First-principles data

Q: What does HSE06 give for Ba2HgO6W (#121)?
A: The E_form is -2.10 eV atom⁻¹.

Q: What does HSE06 give for BiLiS2 (#227)?
A: The E_form is -0.77 eV atom⁻¹.

Task: estimate the r²SCAN result for Ba2ZrPoO6 (R-3).
Answer: E_form -2.76 eV atom⁻¹

Q: What does r²SCAN give for B2Ir5Sc2Si (#127)?
A: The E_form is -0.93 eV atom⁻¹.

Task: estimate the r2SCAN+rVV10 result for BiLaO8Ta2 (#5).
Answer: E_form -2.98 eV atom⁻¹

Q: What does r2SCAN+rVV10 give for As2K2Pt (#65)?
A: The E_form is -0.53 eV atom⁻¹.

Q: What does r2SCAN+rVV10 give for Cs3Na2SnAs3 (P-62m)?
A: The E_form is -0.55 eV atom⁻¹.

Q: What does r2SCAN+rVV10 give for Br7CsSb2 (#42)?
A: The E_form is -0.94 eV atom⁻¹.

Q: What does HSE06 give for CdLaNaO3 (#44)?
A: The E_form is -2.14 eV atom⁻¹.

Task: estimate the r²SCAN result for Rb2LiAlF6 (P4/mmm).
Answer: E_form -3.44 eV atom⁻¹

Task: estimate the PBEsol result for BaGe3 (#194).
Answer: E_form -0.44 eV atom⁻¹

Task: estimate the r2SCAN+rVV10 result for CsNb2ReSe6 (P-6).
Answer: E_form -1.03 eV atom⁻¹

Task: estimate the r²SCAN result for Ca4I3Cl5 (R3).
Answer: E_form -2.36 eV atom⁻¹

Task: estimate the r2SCAN+rVV10 result for CaMnSn (#129).
Answer: E_form -0.55 eV atom⁻¹

Q: What does r²SCAN give for Tc5Ti (#189)?
A: The E_form is 0.01 eV atom⁻¹.

Task: estimate the r²SCAN result for As2LiPdRb (#63).
Answer: E_form -0.58 eV atom⁻¹

Q: What does PBEsol give for HK2NbO4 (#8)?
A: The E_form is -2.14 eV atom⁻¹.

Task: estimate the r2SCAN+rVV10 result for HgCrO4 (mercury(II) chromate) (#15).
Answer: E_form -1.34 eV atom⁻¹

Task: estimate the r²SCAN result for Nb2Zr (#227).
Answer: E_form 0.06 eV atom⁻¹

Task: estimate the r²SCAN result for Al4Co2Ni (#123).
Answer: E_form -0.48 eV atom⁻¹

Q: What does HSE06 give for Li2SnF6 (lithium hexafluorostannate) (#162)?
A: The E_form is -2.86 eV atom⁻¹.

Task: estimate the r²SCAN result for Bi3Ir2NiZr3 (#44).
Answer: E_form -0.62 eV atom⁻¹

Task: estimate the r2SCAN+rVV10 result for Li2BaSn (Pmmn).
Answer: E_form -0.57 eV atom⁻¹

Task: estimate the r²SCAN result for Mo5GeB2 (I4/mcm).
Answer: E_form -0.31 eV atom⁻¹

Task: estimate the r2SCAN+rVV10 result for K2PtSr2 (#166).
Answer: E_form -0.34 eV atom⁻¹

Task: estimate the r²SCAN result for CaPb (#123).
Answer: E_form -0.66 eV atom⁻¹
Experiment gives it a formation enthalpy of -28.6 kcal/mol (298 K).

Q: What does r2SCAN+rVV10 give for AgBaSn (#194)?
A: The E_form is -0.52 eV atom⁻¹.

Q: What does PBEsol give for CaPdZn4 (#187)?
A: The E_form is -0.40 eV atom⁻¹.

Q: What does r2SCAN+rVV10 give for NbScTe2 (#187)?
A: The E_form is -0.77 eV atom⁻¹.

Task: estimate the r2SCAN+rVV10 result for S7Sc2Sn3 (#12).
Answer: E_form -1.16 eV atom⁻¹

Q: What does r²SCAN give for Ba2Ge2Mg (#127)?
A: The E_form is -0.48 eV atom⁻¹.

Task: estimate the r²SCAN result for Lu2PdRu (#225).
Answer: E_form -0.75 eV atom⁻¹